First-principles data

Task: estimate the DFT-r2SCAN result for Ti replacing Hf in the TiN(001) / a-HfO2 / TiN(001) stack (N = 8.6×10¹³ cm⁻², 2.1 Å from the electrode's outermost plane at interface 1, site with 1 N and 5 O bonds) (remark: one site in one model).
Answer: electrons donated by the defect to the electrode (Bader) -0.35, nearest-neighbour distance of the Ti atom (Ti–O) 1.88 Å and Bader partial charge of Ti 2.07 e

Q: What does DD-RSH-CAM give for a tantalum interstitial defect in monoclinic arsenic triselenide (remark: a lower state may be missing; spin-orbit coupling matters here, and is left out; less sure for a partly filled d or f shell; this method missed its lab check)?
A: The (+4/+3) defect level above the top of the valence band is 0.33 eV, the (+4/+3) defect level below the bottom of the conduction band is 1.86 eV, the (+3/+1) defect level above the top of the valence band is 0.41 eV, the (+3/+1) defect level below the bottom of the conduction band is 1.77 eV, the (+1/-1) defect level above the top of the valence band is 1.29 eV and the (+1/-1) defect level below the bottom of the conduction band is 0.89 eV.

Task: estimate the r²SCAN+rVV10 result for a C atom (in C8H10O2Ru; bonded to O and Ru; C-O 1.19 Å, C-Ru 1.80 Å) of the adsorbed product of the step Ru(dmbd)(CO)3 → Ru(dmbd)(CO)2* + CO* (dmbd = 2,3-dimethylbutadiene) on bare TiN(100) (coverage 0.86 per nm²) (remark: the product may have lower forms).
Answer: z − z(top heavy atom of the adsorbate-free surface) 2.5 Å

Q: What does LAK ΔSCF on r²SCAN geometries give for a metal with a share of the trapped electrons at interstitial H (charge -1; with two electrons trapped on metals) in amorphous In-Ga-O with In:Ga = 1:1 (remark: not checked against measurements; a learned potential made the glass; without the cell's charged background, about 0.2 eV higher per unit of positive charge; some sites may ionize in a larger cell; some sites aren't minima in HSE06; most sites include a lasting rearrangement of the glass; most sites are probably less stable than at charge +1)?
A: The avg. ΔBE(In 3d) (23 In sites, vs. mean In BE of the defect-free film) is -0.55 eV, the lowest In 3d binding energy shift among 23 In sites with respect to the In average in the defect-free film is -1.04 eV, the XPS binding-energy shift of In 3d from the indium average in the defect-free film (highest value among 23 sites where the probed atom is In) is -0.09 eV, the ΔEB(In 3d) relative to the In average in the defect-free film (mean of the 5 sites coordinated to 3 O) is -0.66 eV, the ΔEB(In 3d) relative to the In average in the defect-free film (mean of the 9 sites coordinated to 4 O) is -0.53 eV and the ΔEB(In 3d) relative to the In average in the defect-free film (mean of the 8 sites coordinated to 5 O) is -0.52 eV.

Q: What does DFT (LDA) give for rutile TiO2 codoped with 1 Al_Ti and 1 Ta_Ti per 8 f.u. (energetically preferred among sampled configurations, (110) thin film coherent with SnO2, Cm structure, axes a ≤ b of the rutile parent cell) (remark: not checked against measurements; functionals give different space groups; for one orientation of the dopants)?
A: The cell length a is 4.567 Å, the b-axis length is 4.567 Å, the c lattice parameter is 3.192 Å, the V/f.u. is 33.19 Å^3 and the max. cell-angle deviation from 90° is 4.4 degrees.

Q: What does DFT-HSE06 give for substitutional bismuth on the gallium site in corundum-type gallium oxide?
A: The shortest Bi–O bond length, q = +2 is 2.02 Å, the Δr(Bi) from the lattice site, q = +2 is 0.02 Å, the shortest Bi–O bond length, q = 0 is 2.18 Å and the Δr(Bi) from the lattice site, q = 0 is 0.27 Å.

Q: What does DFT-HSE06 give for a Si vacancy near the interface of SiO2 on the polar faces of 4H-SiC (model 4) (3.8 Å beneath the SiO2-covered (000-1) C face of 4H-SiC, interface 2, site coordinated to 4 C) (remark: one site in one model; this method missed its lab check)?
A: The isotropic C-13 hyperfine coupling of the atom with the largest spin density, charge state -1 is 45.6 MHz.

Task: estimate the DFT (LDA) result for polar orthorhombic HfO2 with Zr substituting for 50% of the cations (at zero stress, one Hf16Zr16O64 SQS realization, spatially uniform switching, roles of polar and spacer layers exchanged) (remark: not checked against measurements; another path to the same state is lower).
Answer: polarisation switching barrier 145.2 meV per formula unit

Task: estimate the a collision-limit estimate on ωB97M(2)//PBE0-D3(BJ) result for the gas-phase reaction ZnMe(StBu) → ZnMe + StBu (remark: not checked against measurements).
Answer: upper-bound log10 k(p→∞) at 200 °C, with k in s⁻¹ -20.1, upper-bound log10 k(p→∞) at 300 °C, with k in s⁻¹ -13.4 and upper-bound log10 k(p→∞) at 400 °C, with k in s⁻¹ -8.7

Task: estimate the B3LYP-D4/C-PCM result for the first intermediate in the aqueous cleavage of the Si-N bond of Si(NH2)3-NH2 (a cluster model of silicon nitride) by HF with acetic acid (3 further explicit waters, etchant at 1 mol/L, its parts already together, associative path; at this point: adduct).
Answer: internuclear distance of the scissile Si–N bond to the leaving group 2.008 Å, Si–F bond distance (new bond) 1.712 Å and angle subtended at the central atom by the added group and the leaving group 178 degrees

Q: What does PBEsol on rescaled r²SCAN geometries give for cleavage along a (111) plane doped with Y at Al sites in aluminum [Fm-3m, cubic] (yttrium sheet concentration 3.63/nm², equivalent to 1 in every 4 primitive planar cells, neutral supercell, split at an interlayer distance of 2.30 Å) (remark: the same calculation in r2SCAN missed its lab check)?
A: The E_seg per Y atom (bulk → relaxed cleavage surface, negative values weaken cohesion) is -0.15 eV and the change in relaxed work of separation ΔW_sep/W_sep,0 relative to the pure crystal is -4.5 %.

Q: What does HSE06 (partly with r²SCAN force constants) + T-matrix and Boltzmann transport give for the O vacancy in bromellite (beryllium oxide) (+2 charge state, 1 × 10²⁰ defects per cm³, excluding scattering by free carriers, isotropic average) (remark: the same calculation in r2SCAN missed its lab check on dopants that give free carriers; the defect's scattering is probably a little low; a lower structure may have been missed; this charge state may not be the stable one)?
A: The decrease in the lattice contribution to the thermal conductivity at 300 K is 56 % and the additional thermal resistivity at 300 K is 3.3 m K/kW.